An O atom (neighbours Ga at 1.81 Å (which has 3 O), Zn at 1.98 Å (4 O), In at 2.12 Å (5 O); 2.85 Å from the defect) at an O vacancy (charge +1; the missing O was bonded to 1 In, 1 Ga and 2 Zn; nearest metals Ga at 1.9 Å, In at 2.2 Å, Zn at 2.4 Å, Zn at 2.6 Å and Ga at 3.4 Å) in amorphous InGaZnO4 (cooled at 270 K/ps) was studied in LAK on r²SCAN geometries (remark: not checked against measurements; a learned potential made the glass; this form is never the stable one in HSE06), where its ¹⁷O isotropic hfcc equals -47.6 MHz, its smallest-magnitude principal value of the ¹⁷O hyperfine tensor equals -36.8 MHz, its principal ¹⁷O hyperfine coupling constant of intermediate magnitude equals -37.3 MHz and its oxygen-17 principal hyperfine parameter A of largest magnitude equals -68.8 MHz.